Task: estimate the DFT (r2SCAN) result for LiIrSe2 (space group R-3m) ((11-20) in-plane biaxial strain of -3%).
Answer: strain energy 13.03 meV atom⁻¹ and mean biaxial stress (tension positive) -3.904 GPa

Task: estimate the r²SCAN-L result for GaAl3P3Sb (space group Cm) (-2% uniaxial strain parallel to [010]).
Answer: strain energy 2.924 meV atom⁻¹ and longitudinal stress in uniaxial tension (+) or compression (−) -2.465 GPa

Task: estimate the r²SCAN+D3(BJ) result for selenium monosulfide (space group P1) (+3% (010) biaxial strain, out-of-plane dimension fixed) (remark: doubtful: it relaxed to a cell whose proportions differ from the given one's by over 8%).
Answer: strain energy 10.45 meV atom⁻¹ and mean biaxial stress (tension positive) 2.034 GPa

Q: What does PBEsol+D3 give for InAl3Sb4 (space group Pmm2) (+1.6% uniaxial strain along [100])?
A: The strain energy is 1.840 meV atom⁻¹ and the longitudinal stress in uniaxial tension (+) or compression (−) is 1.154 GPa.

Task: estimate the PET-OMat-S (machine-learned potential) result for Ba4N2HBr (space group R-3m) (-0.75% biaxial strain in the (0001) plane).
Answer: strain energy 0.707 meV atom⁻¹ and mean biaxial stress (tension positive) -0.544 GPa

Task: estimate the SevenNet-0 (machine-learned potential) result for SnSiC (space group P-3m1) (+1.5% uniaxial strain parallel to [1-100]).
Answer: strain energy 0.708 meV atom⁻¹ and longitudinal stress in uniaxial tension (+) or compression (−) 0.748 GPa

Q: What does PET-OMAD-S (machine-learned potential) give for Mg4ZnO5 (space group R-3m) (+1.6% (0001) biaxial strain, out-of-plane dimension fixed)?
A: The strain energy is 6.086 meV atom⁻¹ and the mean biaxial stress (tension positive) is 6.067 GPa.

Task: estimate the DFT (r2SCAN) result for L12 Pd3Sn (space group Pm-3m) ((110) in-plane biaxial strain of +1%).
Answer: strain energy 2.604 meV atom⁻¹ and mean biaxial stress (tension positive) 2.589 GPa

Q: What does DFT-PBEsol give for K2Ba2BiSb (space group P-4m2) (-2.25% biaxial strain in the (100) plane, other dimensions held)?
A: The strain energy is 6.948 meV atom⁻¹ and the mean biaxial stress (tension positive) is -1.127 GPa.

Task: estimate the MACE-MPA-0 (machine-learned potential) result for Nb2AuC (space group R-3m) (+1.5% (10-10) biaxial strain, out-of-plane dimension fixed).
Answer: strain energy 6.252 meV atom⁻¹ and mean biaxial stress (tension positive) 4.201 GPa

Q: What does PET-MAD-S 1.6+D3(BJ) (machine-learned potential) give for zincblende mercury sulfide ([001] axis strained by +1%, remaining dimensions unchanged)?
A: The strain energy is 0.503 meV atom⁻¹ and the longitudinal stress in uniaxial tension (+) or compression (−) is 0.623 GPa.

Task: estimate the DFT (r2SCAN) result for PbCd3Se3Te (space group Pmm2) ((010) in-plane biaxial strain of -3%).
Answer: strain energy 7.956 meV atom⁻¹ and mean biaxial stress (tension positive) -1.221 GPa

Q: What does DFT (r2SCAN) give for Li3TaO4 (space group C2/m) (+2% biaxial strain in the (001) plane)?
A: The strain energy is 4.929 meV atom⁻¹ and the mean biaxial stress (tension positive) is 4.036 GPa.

Task: estimate the DFT (r2SCAN) result for Ga2AlN2P (space group Imm2) ((100) in-plane biaxial strain of +0.5%).
Answer: strain energy 0.682 meV atom⁻¹ and mean biaxial stress (tension positive) 1.690 GPa

Task: estimate the DFT-PBEsol result for GaAlN2 (space group R3m) (-1% uniaxial strain parallel to [11-20]).
Answer: strain energy 1.055 meV atom⁻¹ and longitudinal stress in uniaxial tension (+) or compression (−) -3.028 GPa

Task: estimate the WC result for zinc-blende MgSe (space group F-43m) (-1.2% biaxial strain in the (001) plane).
Answer: strain energy 1.067 meV atom⁻¹ and mean biaxial stress (tension positive) -0.545 GPa

Task: estimate the AM05 result for α′-Ag3In (+1% uniaxial strain parallel to [111]) (remark: doubtful: the k-mesh, or the interpolation on it, may be too coarse).
Answer: strain energy 0.210 meV atom⁻¹ and longitudinal stress in uniaxial tension (+) or compression (−) 0.610 GPa

Task: estimate the PET-MAD-S 1.6+D3(BJ) (machine-learned potential) result for ScInN2 (space group R3m) ((0001) in-plane biaxial strain of -1.5%).
Answer: strain energy 5.716 meV atom⁻¹ and mean biaxial stress (tension positive) -4.213 GPa

Q: What does DFT-PBEsol give for Cu2InGaS4 (space group I-4) (-1.5% uniaxial strain along [110])?
A: The strain energy is 1.204 meV atom⁻¹ and the longitudinal stress in uniaxial tension (+) or compression (−) is -1.317 GPa.

Q: What does DFT-PBEsol give for SrAlGaB2O7 (space group R3) ((0001) in-plane biaxial strain of -1.5%)?
A: The strain energy is 3.469 meV atom⁻¹ and the mean biaxial stress (tension positive) is -2.598 GPa.

Task: estimate the PET-MAD-S 1.6 (machine-learned potential) result for Li4AgCl5 (space group R3m) (+2% uniaxial strain along [1-100]).
Answer: strain energy 0.486 meV atom⁻¹ and longitudinal stress in uniaxial tension (+) or compression (−) 0.389 GPa

Q: What does rVV10 give for GaCl (space group Cmcm) (+1.6% uniaxial strain along [001])?
A: The strain energy is 0.769 meV atom⁻¹ and the longitudinal stress in uniaxial tension (+) or compression (−) is 0.562 GPa.

Task: estimate the DFT-PBEsol result for SiO2 (space group C2) (+1.5% uniaxial strain along [100], other dimensions held).
Answer: strain energy 1.070 meV atom⁻¹ and longitudinal stress in uniaxial tension (+) or compression (−) 1.353 GPa

Q: What does PET-OMat-S+D3(BJ) (machine-learned potential) give for c-boron nitride ([110], [001] shear strain component = +2.25%)?
A: The strain energy is 3.695 meV atom⁻¹ and the shear stress component is 9.418 GPa.